Calculations on tetragonal Ag2LiSbS4 (I-4) with mBJ yield a hole effective mass mh* harmonically averaged over directions of 1.516 m0.
Calculations on rhombohedral RhAuS2 (R-3m) with optB88-vdW yield a theoretical E_gap of 0.65 eV.